Calculated properties

SnGe2SiO8 (C2) by MACE-MPA-0 (machine-learned potential) -> formation energy per atom -2.01 eV atom⁻¹
trigonal YInN2 (#156) by DFT (PBE) (remark: doubtful: it includes the strain energy of another functional's geometry) -> formation energy per atom -0.70 eV atom⁻¹
InScO3 (P63/mmc) by MACE-MPA-0 (machine-learned potential) -> formation energy per atom -2.66 eV atom⁻¹
tetragonal Fe2CoPd (#123) by r2SCAN meta-GGA (remark: doubtful: it includes the strain energy of another functional's geometry) -> formation energy per atom -0.01 eV atom⁻¹
trigonal GeSi5C6 (#157) by DFT (PBEsol) -> formation energy per atom -0.16 eV atom⁻¹
cubic Ba4Bi3 (#220) by DFT (PBEsol) -> formation energy per atom -0.94 eV atom⁻¹
trigonal TaWSe3Te (#156) by MS2 (remark: doubtful: it includes the strain energy of another functional's geometry) -> formation energy per atom -0.52 eV atom⁻¹
monoclinic Ir2PtNiAl4 (#6) by r2SCAN meta-GGA (remark: doubtful: it includes the strain energy of another functional's geometry) -> formation energy per atom -0.85 eV atom⁻¹
tetragonal CoPtSi2 (#123) by r2SCAN meta-GGA (remark: doubtful: it includes the strain energy of another functional's geometry) -> formation energy per atom -0.16 eV atom⁻¹
cubic Sn2ZrPbO6 (#225) by optB88-vdW (remark: doubtful: it includes the strain energy of another functional's geometry) -> formation energy per atom -1.82 eV atom⁻¹
Fe4AlGaO8 (F-43m) by DFT (PBEsol) -> formation energy per atom -1.63 eV atom⁻¹
tetragonal Cd4GeSiO8 (#82) by SevenNet-0 (machine-learned potential) -> formation energy per atom -1.62 eV atom⁻¹
HfSnO4 (R-3m) by MACE-MPA-0 (machine-learned potential) -> formation energy per atom -2.62 eV atom⁻¹
orthorhombic Sr2ScNiO5 (#46) by PBE+U -> formation energy per atom -2.78 eV atom⁻¹
Fe4Co3Pd (Im-3m) by SevenNet-l3i5 (machine-learned potential) -> formation energy per atom 0.01 eV atom⁻¹
Ta4Pt3Ni9 (P-6m2) by DFT (PBE) -> formation energy per atom -0.36 eV atom⁻¹